Computed values

Q: What does GGA-PBE give for Na2CuO2 (I4/mmm)?
A: The mean density of states in a window of roughly ±0.2 eV centred on EF is 0.499 states/eV per atom, the DOS spin polarization near EF is -97.10 % and the max. atomic spin moment ms is 0.366 μ_B.

Q: What does GGA-PBEsol give for WB (P-6m2)?
A: The mean density of states in a window of roughly ±0.2 eV centred on EF is 0.843 states/eV per atom, the average Fermi velocity is 4.296 10⁵ m/s, the G_VRH is 86.05 GPa, the Hill-averaged Young's modulus is 236.1 GPa, the single-crystal elastic constant C11 is 398.3 GPa and the single-crystal elastic constant C12 is 265.1 GPa.
Measurements on WB (β, orthorhombic Bf CrB-type, Cmcm) find a Young's modulus of 608 GPa.

Q: What does DFT-LDA give for L12 ZrIr3 (Pm-3m)?
A: The mean density of states in a window of roughly ±0.2 eV centred on EF is 0.663 states/eV per atom and the average Fermi velocity is 5.348 10⁵ m/s.

Task: estimate the GGA-PBE result for L12 HfIr3.
Answer: mean density of states in a window of roughly ±0.2 eV centred on EF 0.711 states/eV per atom and average Fermi velocity 4.844 10⁵ m/s

Task: estimate the GGA-PBEsol result for HfTiNbN3 (I4mm).
Answer: mean density of states in a window of roughly ±0.2 eV centred on EF 0.368 states/eV per atom

Q: What does RPBE give for Pt3Ir (P-6m2)?
A: The mean density of states in a window of roughly ±0.2 eV centred on EF is 1.891 states/eV per atom and the average Fermi velocity is 2.907 10⁵ m/s.

Q: What does GGA-PBEsol give for hexagonal close-packed Re ((10-10) biaxial strain, ε = -1.5%)?
A: The mean density of states in a window of roughly ±0.2 eV centred on EF is 0.819 states/eV per atom, the isotropically averaged Drude plasma energy is 7.707 eV, the ρ0λ averaged over transport directions is 5.846 10⁻¹⁶ Ω m², the ΔE vs. the undeformed cell is 14.66 meV per atom and the average in-plane stress (tensile positive) is -10.99 GPa.

Q: What does GGA-PBE give for NbRuAl2 (I-4m2)?
A: The mean density of states in a window of roughly ±0.2 eV centred on EF is 0.535 states/eV per atom and the average Fermi velocity is 3.705 10⁵ m/s.

Q: What does GGA-PBEsol give for In3STe2 (P-3m1)?
A: The mean density of states in a window of roughly ±0.2 eV centred on EF is 0.432 states/eV per atom, the G_VRH is 13.49 GPa, the Hill-averaged Young's modulus is 37.18 GPa, the single-crystal elastic constant C11 is 70.82 GPa, the single-crystal elastic constant C12 is 43.54 GPa and the single-crystal elastic constant C13 is 42.56 GPa.

Task: estimate the r²SCAN result for CaZn5 (P6/mmm) (at the lattice parameters of CaCu5).
Answer: mean density of states in a window of roughly ±0.2 eV centred on EF 0.272 states/eV per atom, isotropically averaged Drude plasma energy 6.581 eV, ab-plane unscreened plasma frequency 6.295 eV, ωp ∥ c 7.117 eV, ρ0λ averaged over transport directions 11.27 10⁻¹⁶ Ω m² and ρ0λ within the basal plane 11.70 10⁻¹⁶ Ω m²

Q: What does r²SCAN give for WMoGeSi3 (P4mm)?
A: The mean density of states in a window of roughly ±0.2 eV centred on EF is 0.075 states/eV per atom.

Task: estimate the GGA-PBEsol result for TiB (Pnma).
Answer: mean density of states in a window of roughly ±0.2 eV centred on EF 0.500 states/eV per atom, G_VRH 199.8 GPa, Hill-averaged Young's modulus 459.3 GPa, Hill-averaged Poisson ratio 0.149, polycrystalline P-wave velocity 10.17 km/s and isotropic aggregate VS 6.532 km/s
When it is measured, the Young's modulus is 467 GPa.